Simulation summary

alpha-cristobalite SiO2 (101) surface carrying 4.9 × 10¹⁴ single silanols/cm², band of the antisymmetric Ta-O stretch of OH bonded to Ta (mixed with the bend of OH bonded to Ta; one mode per cell) at the reacting site before the step Ta-O-H* + HfCl4 → Ta-O-HfCl3* + HCl (earlier: TaCl5 binds at O-H and loses Cl as HCl, then H2O replaces the grafted group's Cl with OH, releasing HCl (four times)), lateral cell size 1.6 nm²; r²SCAN+rVV10 (remark: such values missed their lab check in r2SCAN+rVV10); harm. freq. 542 cm-1